First-principles data

When monoclinic CuSnOF7 (space group Pc) is calculated with r2SCAN+rVV10, the V/N is 12.1 Å³/atom.
We ran r²SCAN on triclinic Cu2VO5 (space group P-1) and found that its total magnetic moment per atom is 0.00 μB/atom.
When AlF3 (space group Fd-3m) is calculated with r²SCAN, the calculated density is 2.49 g/cm3, the energy above the convex hull of competing phases is 20 meV atom⁻¹ and the E_coh is 5.41 eV per atom. In the lab, AlF3 (R-3c) shows a density of 3.07 g/cm³ (288 to 298 K) and a cohesive energy of 5.35 eV per atom (heats of formation).
When BaB5O7N (space group P21) is calculated with Slack's formula on r2SCAN's elastic constants, the κ_lat at 300 K from Slack's equation is 18.2 W/(m·K).